{"formula": "initially bare W(110), then modified (added Cl: 3.5 per nm²)", "case": "recoil ejection of WCl from the surface, kick along the outward normal to the group WCl as a whole with ligands that it shared with its neighbours, which has 10 W-W and 2 Cl-W bonds to the surface and whose W lies 1.91 Å below the highest atom, 0.85 nm² cell at 0 K", "xc": "r2SCAN molecular dynamics", "remark": "not checked against measurements", "residual outward E_trans of escaped WCl (est., E_recoil = 12.74 eV) [eV]": 0.65, "residual outward E_trans of escaped WCl (est., E_recoil = 15.52 eV) [eV]": 3.59}